{"formula": "UCoO4", "sg": "Imma", "case": "Fe substituting for Co, 1 in 4", "xc": "r2SCAN meta-GGA", "substitutional energy [eV]": -0.45}
{"formula": "Ca2Pd6Sb(100) slab", "sg": "C2/m, monoclinic", "case": "film 9.5 angstroms in thickness", "xc": "r2SCAN meta-GGA", "work function Φ [eV]": 3.82}